First-principles data

fivefold-coordinated site on the α-AlF₃ (011̄2) surface, reaction Al* + en(g) → Al(en)* (en = ethylenediamine) at a top Al atom (originally bonded to 5 F), 1.92 nm² supercell | HSE06-D3(BJ)//r²SCAN+rVV10 (remark: not checked against measurements) | reaction energy of ligand uptake -3.19 eV